[r²SCAN] CuPtSrAs2 (P4/nmm, tetragonal): electronic DOS in a window of about ±0.4 eV centered on the Fermi energy = 0.268 states/eV per atom
[HSE06] MoNb4Ta2C7 (R-3m, rhombohedral), boron on the carbon site (BC) (site 2 of 4), x_B = 14.3%: electronic DOS in a window of about ±0.4 eV centered on the Fermi energy = 0.313 states/eV per atom